Calculated properties

Ca₈Te₃SeH₈ (C2/m) by PBEsol → E_form -1.05 eV per atom
Ru₈Ge (I4/mmm) by PBEsol → E_form 0.05 eV per atom
As2SbTe3 (P-3m1) by rev-vdW-DF2 → E_form -0.01 eV per atom
MgCd₆S₇ (R3m) by HSE06 → E_form -0.86 eV per atom
ScGe₃ (Cmcm) by PBEsol → E_form -0.48 eV per atom
Cu₅Al₃ (P3m1) by PET-OMat-S (machine-learned potential) → E_form -0.03 eV per atom
Ti2PdNiGa4 (Amm2) by r2SCAN → E_form -0.50 eV per atom
In2SnF6 (Fm-3m) by r2SCAN → E_form -2.30 eV per atom
CH₃GeNO (Pnma) by SevenNet-l3i5+D3(BJ) (machine-learned potential) → E_form -0.18 eV per atom
Ba2TiSnO6 (Pmm2) by LAK (remark: doubtful: it includes the strain energy of another functional's geometry) → E_form -2.99 eV per atom
YAuPb (P6₃/mmc) by r2SCAN+rVV10 → E_form -0.63 eV per atom
CuMnCl₃I (P1) by LDA (remark: doubtful: it includes the strain energy of another functional's geometry) → E_form -0.71 eV per atom
Ag₃SnTe₄ (Pmn2₁) by mBEEF (remark: doubtful: it includes the strain energy of another functional's geometry) → E_form -0.18 eV per atom
nickel monoaluminide (Pmmn) by PBEsol → E_form -0.62 eV per atom [experimental value: NiAl (B2, Pm-3m): formation enthalpy -120 kJ/mol, or -0.61 eV/atom]
chromium monosilicide (P2₁2₁2₁) by PBEsol → E_form -0.37 eV per atom [experimental value: CrSi (P213): formation enthalpy -53.6 kJ/mol]
LaLuAl₂O₆ (P3̄m1) by HSE06 → E_form -3.29 eV per atom
Rh₆PdPt (Cmmm) by r2SCAN → E_form 0.02 eV per atom
CuZn₅Ga₄ (R3̄m) by r2SCAN → E_form 0.07 eV per atom
Ga₂Bi₂Se₅ (P3̄m1) by rev-vdW-DF2 → E_form -0.37 eV per atom
Co₅Te₈ (C2/m) by PBEsol (remark: doubtful) → E_form -0.16 eV per atom
V₂MnAl (P4₂/mmc) by PET-OMat-S (machine-learned potential) → E_form -0.19 eV per atom
MoGaO₂ (R3̄m) by RPA@r2SCAN → E_form -1.38 eV per atom
RhAu4 (Immm) by r2SCAN+rVV10 → E_form 0.10 eV per atom
Bi3NbO7 (C2221) by mBEEF (remark: doubtful: it includes the strain energy of another functional's geometry) → E_form -1.83 eV per atom